Computed values

missing O atom at the (010) 180° domain wall of ferroelectric orthorhombic Hf0.5Zr0.5O2 (space group Pca2₁), with the tetragonal pattern kept and the polar layers in register, cations ordered in planes that alternate along c, at -1% biaxial strain across the polar axis, charge 0, defect at (0.25, 0.75, 0.25) of the non-polar parent's cell, 3-fold O site, one defect per 53 Å² of wall by LDA on r2SCAN+rVV10 geometries (remark: not checked against measurements; the wall slides freely from some places; the wall is held partway through a step, so it depends on the defects' spacing) => domain-wall binding energy of the defect (positive = bound) 0.189 eV
Fe_Ga substitutional defect at the 180° DW on (21-30) in wz-GaN, an IDB* broken by a kink at every 2.5 cells, which steps forward by shifting these kinks along, carrying one defect of charge 0 on every 87 Å² of wall by PBEsol on r2SCAN+rVV10 geometries (remark: not checked against measurements) => domain-wall binding energy of the defect (positive = bound) 0.089 eV, magnitude of ΔE between the domains on either side of the wall 0.000 eV